With the study of adsorption in HSE06 (starting from r2SCAN+rVV10's structures), we obtain for the (001) surface of silver copper rhenium chloride (AgCuReCl6) [P21] (slab: large) a ΔE_ads(CO) at the HSE06 level of -0.68 eV.
With the study of adsorption in HSE06 (starting from r2SCAN's structures), we obtain for the (010) surface of zinc cobalt selenide (Zn3CoSe4) [Pmc21] a ΔE_ads(CO) at the HSE06 level of -0.19 eV.
Calculations on the (0001) surface of gallium molybdenum nitride (Ga3Mo6N4) [P-6m2] with the study of adsorption in HSE06 (starting from r2SCAN's structures) yield a ΔE_ads(CO) at the HSE06 level of -0.48 eV.
With the study of adsorption in HSE06 (starting from r2SCAN+rVV10's structures), we obtain for the (110) surface of ZnTe [F-43m] (slab: large) a ΔE_ads(CO) at the HSE06 level of -0.18 eV.
Calculations on NiHf2Ge2PS (0001) [P-3m1] with the study of adsorption in HSE06 (starting from r2SCAN's structures) yield a ΔE_ads(CO) at the HSE06 level of 0.01 eV.
Calculations on Sn2OF2 (110) [C2/m] with the study of adsorption in HSE06 (starting from r2SCAN+rVV10's structures) yield a ΔE_ads(CO) at the HSE06 level of -0.01 eV.
Calculations on the (13-3) surface of YSc2Ge6SbTe12 [C2/m] (slab: large) with the study of adsorption in HSE06 (starting from r2SCAN+rVV10's structures) yield a ΔE_ads(CO) at the HSE06 level of -0.52 eV.
With the study of adsorption in HSE06 (starting from r2SCAN's structures), we obtain for V3Ge2C2 (0001) [R-3m] a ΔE_ads(CO) at the HSE06 level of -0.09 eV.